First-principles data

Task: estimate the RPBE//rev-vdW-DF2 result for the reaction Al(CH3)3* + ZrF4* → Al(CH3)3F* + ZrF3* on Al-terminated D023-ZrAl3(110) (remark: the barrier may be too low, as DFT didn't follow the whole path).
Answer: activation energy relative to the separately adsorbed reactants 1.38 eV